Simulation summary

We ran DD-RSH-CAM on Au on As's site in As2Se3 (C2/m) (on the 4i site with 3 Se neighbours at a mean 2.47 Å) and found that its shortest Au–Se bond length, q = +2 is 2.54 angstrom, its gold displacement from the lattice site in the +2 charge state is 0.58 angstrom, its shortest Au–Se bond length, q = +1 is 2.60 angstrom, its gold displacement from the lattice site in the +1 charge state is 0.41 angstrom, its shortest Au–Se bond length, q = 0 is 2.56 angstrom and its gold displacement from the lattice site in the 0 charge state is 0.64 angstrom.